First-principles data

| formula | symmetry | system | method | thermopower at 900 K for a doping level of 1e+18 cm⁻³ [uV/K] | thermopower at 900 K for a doping level of 1e+19 cm⁻³ [uV/K] | thermopower at 900 K for a doping level of 1e+20 cm⁻³ [uV/K] | thermopower at 900 K for a doping level of 1e+21 cm⁻³ [uV/K] |
|---|---|---|---|---|---|---|---|
| monoclinic NaGaCr2O8 | C2/m | conduction-band electrons | r²SCAN with spin–orbit coupling | -800 | -602 | -404 | -207 |